## gaseous IMe, name: 1,3-dimethylimidazol-2-ylidene
B2GP-PLYP-D3(BJ)//ωB97X-D3(BJ) results
vertical ionization energy: 8.10 eV
adiabatic ionization energy: 7.69 eV

## gaseous GeH2, name: germylene
CCSD(T)//ωB97X-D3(BJ) results
vertical ionization energy: 9.56 eV

## gaseous ZrCl2(OEt), name: dichloro(ethoxo)zirconium
B2GP-PLYP-D3(BJ)//ωB97X-D3(BJ) results
remark: not checked against measurements
vertical ionization energy: 7.24 eV
adiabatic ionization energy: 7.01 eV
vertical electron affinity: 0.84 eV
adiabatic electron affinity: 0.90 eV
anion vertical detachment energy: 0.96 eV

## gaseous HfH2F, name: fluorodihydridohafnium
ωB97M-V//ωB97X-D3(BJ) results
remark: not checked against measurements; a structure keeps a stray imaginary mode
vertical ionization energy: 7.94 eV
adiabatic ionization energy: 7.43 eV
vertical electron affinity: 0.55 eV
adiabatic electron affinity: 0.62 eV

## gaseous GeH3(SMe), name: (methanethiolato)germane
CCSD(T)//ωB97X-D3(BJ) results
remark: not checked against measurements
vertical ionization energy: 9.04 eV
adiabatic ionization energy: 8.78 eV

## gaseous Pt(CO)2(SMe2), name: dicarbonyl(dimethyl sulfide)platinum
r2SCAN-D4//ωB97X-D3(BJ) results
remark: not checked against measurements
vertical ionization energy: 7.99 eV
adiabatic ionization energy: 7.41 eV
vertical electron affinity: 0.48 eV
adiabatic electron affinity: 0.70 eV
anion vertical detachment energy: 0.82 eV

## gaseous MnCl2, name: manganese dichloride
B2GP-PLYP-D3(BJ)//ωB97X-D3(BJ) results
remark: not checked against measurements
vertical ionization energy: 11.00 eV

## gaseous HfCl4(PH3), name: tetrachloro(phosphine)hafnium
r2SCAN-D4//ωB97X-D3(BJ) results
remark: not checked against measurements
vertical ionization energy: 9.92 eV
adiabatic ionization energy: 9.43 eV
vertical electron affinity: 0.57 eV
adiabatic electron affinity: 1.11 eV
anion vertical detachment energy: 1.88 eV

## gaseous RuH, name: ruthenium monohydride
B2GP-PLYP-D3(BJ)//ωB97X-D3(BJ) results
remark: not checked against measurements; not a one-electron transition, so may not be a spectrum's first strong band
vertical ionization energy: 8.20 eV

## gaseous AlEtCl, name: chloro(ethyl)aluminium
ωB97M-V//ωB97X-D3(BJ) results
remark: not checked against measurements
vertical ionization energy: 7.52 eV
vertical electron affinity: 1.16 eV
adiabatic electron affinity: 1.61 eV
anion vertical detachment energy: 1.90 eV

## gaseous RuF3(NH2), name: amidotrifluororuthenium
PBE0-D3(BJ)//ωB97X-D3(BJ) results
remark: not checked against measurements; a ground state's spin is unsure
vertical ionization energy: 10.31 eV
adiabatic ionization energy: 9.64 eV
vertical electron affinity: 3.13 eV
adiabatic electron affinity: 3.28 eV

## gaseous InOCl, name: chlorooxoindium
CCSD(T)//ωB97X-D3(BJ) results
remark: not checked against measurements
vertical ionization energy: 9.86 eV
adiabatic ionization energy: 9.62 eV
vertical electron affinity: 1.00 eV
adiabatic electron affinity: 2.01 eV
anion vertical detachment energy: 3.27 eV